1. Nb_4 supported on hydroxylated α-Al2O3 (0001) with 15.3 bridging OH/nm², lowest-energy isomer identified, without surface reaction: rev-vdW-DF2 (remark: the same calculation in r2SCAN+rVV10 missed its lab check; may include a change of the surface itself; rests on an intact structure that is metastable against reacting with the surface) reaction energy for cluster(N) → cluster(N−1) + isolated adatom, all adsorbed 4.25 eV
2. a 4-atom In cluster on bare Ge(100), with buckled dimers (p(2×2)), lowest form found, unreacted with the surface: r2SCAN+rVV10 (remark: this method missed its lab check; may include a change of the surface itself) reaction energy for cluster(N) → cluster(N−1) + isolated adatom, all adsorbed 0.35 eV
3. In_6 cluster on monolayer MoTe2, lowest-energy isomer identified, without surface reaction: DFT (PBEsol) (remark: the same calculation in r2SCAN+rVV10 missed its lab check; the program warned about an electronic state) reaction energy for cluster(N) → cluster(N−1) + isolated adatom, all adsorbed 1.07 eV